Li3BO3 [P21/c] by revPBE+D3 => calculated band-gap energy 5.82 eV
PtSe2 [P-3m1] by HSE06, corrected for spin-orbit coupling (remark: it relaxed far from the starting structure) => calculated band-gap energy 1.50 eV; vs expt.: PtSe2 (1T, P-3m1): band gap 0.62 eV (film, bilayer, scanning tunneling spectroscopy)